Calculated properties

| Compound | Symmetry | Theory | Remark | Net magnetic moment [μB/atom] |
|---|---|---|---|---|
| Fe₂GaMn | Fm-3m | PBE+D3 | in its own antiferromagnetic order | 0.0 |
| CuMnO₂ | C2/m | revPBE | in its own antiferromagnetic order | 0.0 |